rev-vdW-DF2 predicts that Ca_ad on free-standing ML 2H-WSe2 (remark: not checked against measurements) has an E^f[D^0] with fcc Ca as the Ca reservoir of 0.97 eV. HSE06 predicts that a 2% biaxially compression-strained free-standing 2H-MoS2 monolayer carrying a single F adatom (remark: not checked against measurements) has an E^f[D^0] with F2(g) as the reservoir of -0.22 eV. rev-vdW-DF2 predicts that Sn on W's site beside an adatom of H in free-standing monolayer 2H-WS2 (remark: the same atoms are lower as another defect; a lower bound, as the guest's own compounds aren't counted; not checked against measurements) has a neutral formation energy under W-rich conditions, with Sn from α-Sn and H from H2 gas of 5.57 eV and a neutral formation energy under S-rich conditions, with Sn from α-Sn and H from H2 gas of 3.08 eV. r2SCAN+rVV10 predicts that Zr on Mo's site beside an adatom of H in free-standing monolayer 2H-MoTe2 (remark: the same atoms are lower as another defect; not checked against measurements) has a formation energy when neutral (from hcp Zr, H2 gas and bcc Mo) of -0.67 eV. HSE06 predicts that Pb on Ga's site in free-standing monolayer GaSe (remark: a lower bound, as the guest's own compounds aren't counted; not checked against measurements) has an E_f (q = 0, Ga-rich, μ_Pb = μ(fcc Pb)) of 1.97 eV and an E_f (q = 0, Se-rich, μ_Pb = μ(fcc Pb)) of 0.55 eV. r2SCAN+rVV10 predicts that Hf on Se's site in free-standing monolayer 2H-MoSe2 (remark: a lower bound, as the guest's own compounds aren't counted; not checked against measurements) has a neutral defect formation energy under Mo-rich conditions, with μ_Hf referenced to hcp Hf of 1.63 eV and a neutral defect formation energy under Se-rich conditions, with μ_Hf referenced to hcp Hf of 2.65 eV.